DFT results

Crystal  Symmetry  System  Functional  Remark  Result
Mn-Co-Fe-Ni compound MnCo3Fe2Ni2  P-4m2, no. 115  with the lattice vectors of MnCo3Pt2Ni2  r2SCAN meta-GGA  -  calculated band gap 0.0 eV
K2SrPbGe2O7  P3  -  r2SCAN meta-GGA  -  formation energy -2.0 eV per atom
PbMg5S6 (lead magnesium sulfide)  P3m1, no. 156  -  HSE06 hybrid DFT  -  calculated smallest direct gap 2.408 eV
Ba2ZrPbO6  C2/m  -  SevenNet-0 (machine-learned potential)  -  elastic Debye temperature 365.6 K
Mg-La-Y-Al compound MgLaYAl  P-43m, no. 215  -  DFT (PBEsol)  -  density of states within about 0.4 eV of the Fermi level 0.780 states/eV per atom; shear modulus (Hill average) 27.99 GPa; Young's modulus (Hill average) 70.34 GPa; highest zone-centre vibration of the computed cell 241.8 cm⁻¹; energy relative to the F-43m order 17.16 meV/atom; Poisson's ratio (Hill average) 0.257
Sc2Y2GaN5  R-3m  -  r²SCAN+rVV10  -  formation energy -1.7 eV per atom
Er2CuO4 (erbium copper oxide)  I4/mmm, no. 139  -  rMS-RPBEl  -  density of states within about 0.2 eV of the Fermi level 0.113 states/eV per atom; spin polarisation near the Fermi level -8.48 %; largest spin moment on one atom 2.848 μB
Be-Hf compound Be2Hf  P6/mmm, no. 191  +0.75% uniaxial deformation along [11-20]  r2SCAN meta-GGA  -  volume 13 Å³ per atom
Ga2Bi2S5 (gallium bismuth sulfide)  P-3m1, no. 164  with the lattice vectors of Ga2Bi2Se5  DFT-LDA  doubtful  density of states within about 0.2 eV of the Fermi level 0.191 states/eV per atom
Cd3Sn2S2Te3  R3m  -  PET-OMat-S (machine-learned potential)  -  lowest optical phonon at the zone centre (negative if imaginary) -50.60 cm⁻¹
Co-Pd-Zn compound CoPd4Zn  P4/mmm, no. 123  -  rVV10  doubtful  magnetocrystalline anisotropy (positive for an easy axis) -0.043 meV/atom
La2Ni4PdSi3 (lanthanum nickel palladium silicide)  P-4m2, no. 115  -  SevenNet-l3i5 (machine-learned potential)  -  volume 16 Å³ per atom
Al4N2AsSb  Pmm2, no. 25  +2% (100) biaxial strain, out-of-plane dimension fixed  r2SCAN meta-GGA  -  density of states within about 0.2 eV of the Fermi level 0.186 states/eV per atom
Co2PtPd  P4/mmm  spins alternating (100) planes  DFT (PBEsol)  -  density 13.66 g/cm³; mean distance to the nearest neighbour 2.599 Å
Ca2IrZnO6 (calcium iridium zinc oxide)  C2/m, no. 12  -  PET-OMat-S (machine-learned potential)  -  lowest optical phonon at the zone centre (negative if imaginary) 86.54 cm⁻¹
Mn-Fe-Co-Pb compound MnFeCo2Pb2  Pmc2_1, no. 26  with the lattice vectors of MnFeCo2Ge2  r2SCAN meta-GGA  -  magnetic moment 1.2 μB per atom